At the r2SCAN level, CaB2C6 [Cmcm] shows a magnetic moment per atom of 0.00 Bohr magnetons per atom.

At the r2SCAN+rVV10 level, LaBiSe3 [Pnma] shows a magnetic moment per atom of 0.00 Bohr magnetons per atom.

According to HSEsol, Mg7Cd8ZnTe8Se8 [P1] has a magnetic moment per atom of 0.00 Bohr magnetons per atom.

At the r2SCAN level, DyMg2In3 [Cmmm] (remark: 4f moments left out) shows a magnetic moment per atom of 0.00 Bohr magnetons per atom.

According to r2SCAN+D4, Ag4Ta7SbF48 [P1] (remark: the magnetic order is undecided) has a magnetic moment per atom of 0.07 Bohr magnetons per atom.

At the rev-vdW-DF2 level, Ca2In2S5 [P-3m1] shows a magnetic moment per atom of 0.00 Bohr magnetons per atom.

At the r2SCAN level, Co4Ni3 [P63/m] shows a magnetic moment per atom of 1.35 Bohr magnetons per atom.

According to r2SCAN, TiFeCoGe [F-43m] has a magnetic moment per atom of 0.00 Bohr magnetons per atom.

According to r2SCAN+rVV10, fluorite-type PtGa2 [Fm-3m] has a magnetic moment per atom of 0.00 Bohr magnetons per atom.

According to PBEsol, Zr7In3N2 [Cmmm] has a magnetic moment per atom of 0.00 Bohr magnetons per atom.

At the r2SCAN level, Zn2Sn2SbP3 [C2] shows a magnetic moment per atom of 0.00 Bohr magnetons per atom.

According to r2SCAN+U+rVV10, tetragonal molybdenum dioxide has a magnetic moment per atom of 0.67 Bohr magnetons per atom.